According to GGA-PBEsol, Pt3CuNiAl3 [I4mm] has a density of states within about 0.4 eV of the Fermi energy of 0.457 states/eV per atom and an energy relative to the composition-weighted average of Pt3Cu2Al3 and Pt3Ni2Al3 in their P4mm forms of 1.987 meV atom⁻¹.